DFT results

With HSE, we obtain for monoclinic Si (elemental silicon) (C2/m) (biaxially strained by +1.2% in the (010) plane) a d_max from Si to its first coordination shell of 2.432 angstrom and a lattice strain Δd/d0 of the (010) planes of -0.533 %. Calculations on cubic titanium ruthenium iron germanide (TiRuFeGe) (F-43m) with MACE-MPA-0 (machine-learned potential) yield a polycrystalline longitudinal elastic wave velocity vl of 6.845 km/s, a S-wave velocity of the polycrystalline material of 3.564 km/s and a θD from the mean sound velocity of 503.5 K. Calculations on tetragonal intermetallic UPdBi2 (P4/nmm) with PET-OMat-S (machine-learned potential) yield an arithmetic mean of the Voigt and Reuss shear moduli of 21.49 GPa, a modulus of elasticity (Hill average) of 58.18 GPa, a c11 of 90.32 GPa, a c12 of 60.54 GPa, a c13 of 48.30 GPa and a c33 of 100.5 GPa. Calculations on GeTiSe3 (R-3) (at 3 GPa) with r²SCAN+D3(BJ) yield a DOS within ~0.2 eV of EF of 0.469 states/eV per atom, a spin polarisation near the Fermi level of 67.11 % and a highest spin magnetic moment among all atomic sites of 0.328 Bohr magnetons. Calculations on RbAu2PSe4 (I222) (+2.25% biaxial strain in the (001) plane, other dimensions held) with rev-vdW-DF2 yield a hole effective mass (harmonic mean over directions) of 0.826 m0. Calculations on Ba2CoB2O6 (R-3m) (+3.6% biaxial strain in the (0001) plane, other dimensions held) with mBEEF yield a spin polarisation near the Fermi level of -100 % and a highest spin magnetic moment among all atomic sites of 2.668 Bohr magnetons. With GGA-PBEsol, we obtain for Co3CuAg4 (P4/mmm) a cell volume per atom of 13.8 Å3/atom. With PET-OMAD-S (machine-learned potential), we obtain for LiCd2ScTe4 (I-42m) a c44 of 9.14 GPa, a ν_VRH of 0.384, a polycrystalline longitudinal elastic wave velocity vl of 2.907 km/s, a S-wave velocity of the polycrystalline material of 1.262 km/s and a θD from the mean sound velocity of 131.9 K. With r²SCAN, we obtain for tetragonal intermetallic VCu6In (P4/mmm) (remark: not the ground state) a magnetic moment of 0.30 μ_B/atom. Calculations on AuAgS4 (P2/c) with HSE yield a formation enthalpy of -0.02 eV atom⁻¹. With HSE, we obtain for NbCo4Pt (F-43m) (+3% biaxial strain in the (001) plane) a theoretical band-gap energy of 0.00 eV. Calculations on Mg3HgZn4Te8 (P3m1) with r²SCAN yield a formation enthalpy of -0.68 eV atom⁻¹. With MACE-MPA-0 (machine-learned potential), we obtain for rhombohedral calcium palladium oxide (CaPd4O8) (R-3m) (biaxially strained by +1.5% in the (0001) plane) a strain energy of 4.934 meV/atom and an average in-plane normal stress (+ tensile, − compressive) of 3.654 GPa. Calculations on rhombohedral sodium erbium telluride (NaErTe2) (R-3m) with TASK yield a theoretical band-gap energy of 0.00 eV. With r²SCAN, we obtain for rhombohedral TlAgMnSnBr6 (R3) an onset of the high-absorption region (α ≥ 10/μm) of 3.041 eV, a reflectance at 589 nm of 17.20 %, an index of refraction at 589 nm of 2.417, an extinction coefficient at 589 nm of 0.000, an index of refraction at 193 nm of 1.706 and an extinction coefficient at 193 nm of 1.393. With HSE06+D3(BJ), we obtain for monoclinic zirconium titanium vanadium selenide (ZrTiVSe6) (Cm) a theoretical band-gap energy of 0.00 eV. With vdW-DF2, we obtain for hexagonal molybdenum vanadium sulfide (Mo3VS8) (P-6m2) (biaxially strained by +1.5% in the (0001) plane) a magnetic moment of 0.08 μ_B/atom. Calculations on Pb2CdS2Se (Imm2) (+0.75% shear strain between [001] and [100]) with TASK yield a hole effective mass (harmonic mean over directions) of 0.303 m0. Calculations on SNF (P-421c) (at 2 GPa) with GW (G0W0@r²SCAN) yield an onset of the high-absorption region (α ≥ 10/μm) of 6.534 eV, a reflectance at 589 nm of 8.625 %, an index of refraction at 589 nm of 1.832, an extinction coefficient at 589 nm of 0.000, an index of refraction at 193 nm of 2.438 and an extinction coefficient at 193 nm of 0.117. With r²SCAN+D3(BJ), we obtain for monoclinic aluminum vanadium selenide (AlVSe4) (P2/m) a magnetic moment of 0.08 μ_B/atom. With r²SCAN, we obtain for tetragonal intermetallic Sc2CrPt9 (P4/mmm) a DOS within ~0.4 eV of EF of 0.808 states/eV per atom, a spin polarisation near the Fermi level of 26.72 % and a highest spin magnetic moment among all atomic sites of 3.352 Bohr magnetons. Calculations on cubic intermetallic BaPd5 (F-43m) with PET-OMat-S (machine-learned potential) yield a lowest zone-centre optic mode frequency (negative when imaginary) of 23.20 cm^-1. With r²SCAN, we obtain for NbRuCoTi (F-43m) (remark: not the ground state) a c12 of 161.5 GPa, a c44 of 85.96 GPa, a highest spin magnetic moment among all atomic sites of 1.583 Bohr magnetons, a ν_VRH of 0.332, a polycrystalline longitudinal elastic wave velocity vl of 6.064 km/s and a S-wave velocity of the polycrystalline material of 3.044 km/s. Calculations on FeB4 (Pnnm) (+3% uniaxial strain along [010]) with GGA-PBEsol yield a DOS within ~0.2 eV of EF of 0.338 states/eV per atom, a strain energy of 11.95 meV/atom and a σ (uniaxial, tension positive) of 18.15 GPa.